Calculated properties

When a surface Ir atom (bonded to 9 Ir; level with the surface's top heavy atom; one of 16 alike) of adsorbate-free Ir(111) is calculated with r²SCAN ΔSCF on r²SCAN+rVV10 geometries, the binding energy of the Ir 4f7/2 photoemission line (zero at the Fermi level, calibrated using one measured line) is 60.34 eV, the Ir 4f7/2 CLS relative to the substrate component is -0.47 eV, the Ir 4f7/2 CLS in the initial-state approximation, relative to the substrate peak is -0.46 eV and the final-state (screening) contribution to the Ir 4f7/2 binding energy shift from the substrate line is -0.01 eV.